Simulation summary

adsorbate-free Ru (0001) facet, Ru atom (in C14H18Ru; bonded to H and 6 C, and to 3 Ru of the surface) of reacted Ru(EtCp)2 (rearranged), adsorbed at an areal density of 0.99/nm² by PBEsol ΔSCF on r2SCAN+rVV10 geometries (remark: its lab check passed, but had no case like this; other products may be lower; less sure for a transition metal in a compound) → Ru 3d5/2 binding energy (referenced to the Fermi level, calibrated to one measured line) 279.97 eV, Ru 3d5/2 BE shift from the substrate signal -0.03 eV